{"compound": "RbHfAsS", "space_group": "R3m", "method": "r2SCANh", "energy of formation [eV per atom]": -1.34}
{"compound": "Zr2CoRu", "space_group": "Fm-3m", "system": "(331) face", "method": "DFT (r2SCAN)", "surface energy [J/m²]": 2.18}
{"compound": "Li7Co8C32O32I", "space_group": "R3m", "method": "DFT (r2SCAN)", "calculated band gap [eV]": 1.47}
{"compound": "TlAgZn14S16", "space_group": "P-4m2", "method": "r2SCANh", "density [g/cm³]": 4.46}
{"compound": "Mg31Pd2Zr15O64", "space_group": "Pm", "method": "DFT (r2SCAN)", "density [g/cm³]": 3.88, "energy above competing phases [meV/atom]": 119, "cohesive energy [eV/atom]": 5.99}
{"compound": "Ti3P-type Ta3Si", "system": "isolated Li solute atom", "method": "DFT (r2SCAN)", "heat of solution of Li on Si's site [eV]": 1.89, "heat of solution of Li on Si's site at saturation [eV]": 1.89, "change of volume by one atom of Li on Si's site [Å³]": -0.7, "binding energy of Li on Si's site with a vacancy [eV]": 0.10}
{"compound": "Zn2Ti3O8", "space_group": "P-1", "system": "(001) face", "method": "DFT (r2SCAN)", "surface energy [J/m²]": 0.93}
{"compound": "Sc3GeN3", "space_group": "P4/mmm", "method": "DFT (r2SCAN)", "volume [Å³ per atom]": 12.9}
{"compound": "Ba3V6O17(O2)", "space_group": "P1", "method": "r2SCAN0", "calculated band gap [eV]": 4.50}
{"compound": "Bi3Ni2CoO8", "space_group": "Pmc21", "system": "(100) face", "method": "DFT (r2SCAN)", "remark": "may be polar", "surface energy [J/m²]": 0.74}
{"compound": "ScInO3", "space_group": "R3c", "system": "(0001) surface", "method": "DFT (r2SCAN)", "surface energy [J/m²]": 1.55}
{"compound": "Sn3Ta7O20", "space_group": "Cc", "method": "DFT (r2SCAN)", "volume [Å³ per atom]": 13.1}
{"compound": "Zn12Sn5Si7N24", "space_group": "P1", "system": "(113) face", "method": "DFT (r2SCAN)", "remark": "may be polar", "surface energy [J/m²]": 1.89}
{"compound": "Ca2MnPtSi2O10", "space_group": "P2/c", "method": "hybrid DFT (HSE06)", "calculated band gap [eV]": 1.39}
{"compound": "YScN2", "space_group": "Pna21", "method": "DFT (r2SCAN)", "density [g/cm³]": 4.40, "energy above competing phases [meV/atom]": 155, "cohesive energy [eV/atom]": 6.35}
{"compound": "Ta3InC2S2", "space_group": "P63/mmc", "method": "DFT (r2SCAN)", "energy of formation [eV per atom]": -0.83}